First-principles data

A substitutional tin impurity complexed with a nickel interstitial defect in silicon-I (charge +1, spin 1/2, about Cs symmetry, nucleus: Si with 1 Ni at 2.26 Å and 4 Si at 2.34 to 2.47 Å, 2.26 Å from the atom with the most spin) was studied in DD-PBE0 on HSE06 geometries (remark: sensitive to the k-mesh; the isotropic part lacks core polarization), where its isotropic HFCC of ²⁹Si equals -4.49 MHz and its ²⁹Si dipolar hyperfine coupling T (A∥ = a_iso + 2T) equals -7.88 MHz.

B on C's site next to S on C's site in 4H-SiC in P63mc (4H polytype, charge 0, spin 1/2, on the hexagonal site of C and the quasi-cubic site of C, about C1 symmetry, nucleus: Si with 4 C at 1.88 to 1.90 Å, 2.73 Å from the atom with the most spin) was studied in DD-PBE0 on HSE06 geometries (remark: probably depends on the cell's size; the isotropic part lacks core polarization), where its isotropic HFCC of ²⁹Si equals 4.75 MHz and its ²⁹Si dipolar hyperfine coupling T (A∥ = a_iso + 2T) equals -2.29 MHz.

Within r2SCAN on HSE06 geometries, a substitutional vanadium impurity at the silicon site in Si2N2O (disilicon dinitride oxide) in #36 (charge 0, spin 1/2, about C1 symmetry, nucleus: Si with 1 O at 1.62 Å and 3 N at 1.70 to 1.73 Å, 3.01 Å from the atom with the most spin) (remark: the isotropic part lacks core polarization) is found to have an isotropic HFCC of ²⁹Si of -13.0 MHz and a ²⁹Si dipolar hyperfine coupling T (A∥ = a_iso + 2T) of -1.44 MHz.

A substitutional zirconium impurity at the silicon site complexed with interstitial oxygen in α-quartz silicon dioxide in #154 (charge +1, spin 1/2, about C1 symmetry, nucleus: Si with 4 O at 1.59 to 1.71 Å, 2.52 Å from the atom with the most spin) was studied in HSE06 (remark: the isotropic part lacks core polarization), where its isotropic HFCC of ²⁹Si equals 7.76 MHz and its ²⁹Si dipolar hyperfine coupling T (A∥ = a_iso + 2T) equals -1.49 MHz.

Nb on Si's site in zinc-blende SiGe in F-43m (an ordered alloy, charge -1, spin 1, about Td symmetry, nucleus: Si with 4 Ge at 2.40 Å, 6.79 Å from the atom with the most spin, mean of 12 alike, the higher in isotropic coupling's size of 2 such) was studied in r2SCAN on HSE06 geometries (remark: the isotropic part lacks core polarization), where its isotropic HFCC of ²⁹Si equals 0.67 MHz and its ²⁹Si dipolar hyperfine coupling T (A∥ = a_iso + 2T) equals 0.05 MHz.

A substitutional lanthanum impurity at the zirconium site in zircon-type ZrSiO4 (charge 0, spin 1/2, about C1 symmetry, nucleus: Si with 4 O at 1.59 to 1.65 Å, 1.65 Å from the atom with the most spin) was studied in HSE06 (remark: the defect's images may have set the spin's place; the isotropic part lacks core polarization), where its isotropic HFCC of ²⁹Si equals 24.9 MHz and its ²⁹Si dipolar hyperfine coupling T (A∥ = a_iso + 2T) equals -0.93 MHz.

Within PBEsol on HSE06 geometries, Mn on Hf's site in HfSiO4 in I41/amd (charge -2, spin 5/2, about D2d symmetry, nucleus: Si with 4 O at 1.60 to 1.64 Å, 3.61 Å from the atom with the most spin, mean of 4 alike) (remark: the isotropic part lacks core polarization) is found to have an isotropic HFCC of ²⁹Si of -3.07 MHz and a ²⁹Si dipolar hyperfine coupling T (A∥ = a_iso + 2T) of -0.41 MHz.

Within HSE06, a substitutional carbon impurity at the nitrogen site complexed with a silicon-on-nitrogen antisite defect in beta-silicon nitride (charge +1, spin 1/2, on the N site with 3 Si at a mean 1.73 Å and the N site with 3 Si at a mean 1.73 Å, about C1 symmetry, nucleus: Si with 3 N at 1.73 to 1.76 Å and 1 C at 1.86 Å, 2.88 Å from the atom with the most spin) (remark: this charge is never the stable one; the isotropic part lacks core polarization) is found to have an isotropic HFCC of ²⁹Si of -23.8 MHz and a ²⁹Si dipolar hyperfine coupling T (A∥ = a_iso + 2T) of -1.49 MHz.

A substitutional silicon impurity at the yttrium site complexed with a substitutional silicon impurity at the yttrium site in cubic yttrium(III) oxide (charge +1, spin 1/2, on the Y site with 6 O at a mean 2.28 Å and the Y site with 6 O at a mean 2.28 Å, about C1 symmetry, nucleus: Si with 4 O at 1.65 to 1.70 Å, part of the defect, 3.63 Å from the atom with the most spin) was studied in HSE06 (remark: this charge is never the stable one; the isotropic part lacks core polarization), where its isotropic HFCC of ²⁹Si equals -1.83 MHz and its ²⁹Si dipolar hyperfine coupling T (A∥ = a_iso + 2T) equals -0.16 MHz.